DFT results

Zn/Ti co-substituted GaN in the layered hexagonal phase, kept flat, with cation-site fractions of 16.7% and 16.7%, respectively, clamped to the wurtzite phase's (0001) plane at 0% biaxial strain, one quasi-random Ga32Zn8Ti8N48 cell; DFT-r2SCAN (remark: not checked against measurements); lattice constant a 3.217 Å; lattice constant c 4.955 Å
layered hexagonal (held flat) AlN with Zn on 8.33% of the cation sites and Ti on 8.33% of the cation sites, clamped to the wurtzite phase's (0001) plane at +2% biaxial strain, one quasi-random Al40Zn4Ti4N48 cell; DFT-r2SCAN (remark: not checked against measurements); lattice constant a 3.204 Å; lattice constant c 4.370 Å
Be-doped layered hexagonal Zn₀.₆₇Mg₀.₃₃O (4.17% of cation sites, layers held flat), stress-free, one quasi-random Zn30Mg16Be2O48 cell; DFT-r2SCAN (remark: not checked against measurements); lattice constant a 3.411 Å; lattice constant c 4.380 Å
zinc blende BeO, stress-free; DFT (LDA); lattice constant a 3.760 Å
wurtzite ZnO with Sn on 2.08% of the cation sites and compensating vacancies on 2.08% of the cation sites, stress-free, one quasi-random Zn46SnO48 cell; DFT-r2SCAN (remark: not checked against measurements); lattice constant a 3.249 Å; lattice constant c 5.199 Å
perovskite-phase SrTiO₃ with Ba occupying 6 of the Sr sites and Zr occupying 6 of the Ti sites in 8 formula units, one quasi-random cell, stress-free, space group Cm, pseudocubic axes a ≤ b ≤ c; r²SCAN+rVV10 (remark: not checked against measurements); lattice constant a 4.119 Å; lattice constant b 4.119 Å; lattice constant c 4.146 Å; volume per formula unit 70.34 Å³; mean bond angle at the anions that join octahedra 169.4 degrees; largest deviation of a cell angle from 90° 0.1 degrees
zinc blende ZnO co-doped with 4.17% Li and 4.17% B on the cation sites, stress-free, one quasi-random Zn44Li2B2O48 cell; DFT-PBEsol (remark: not checked against measurements); lattice constant a 4.495 Å
B3-type GaN with Dy at 4.17% cation-site occupancy, stress-free, one quasi-random Ga46Dy2N48 cell; DFT-r2SCAN (remark: not checked against measurements); lattice constant a 4.531 Å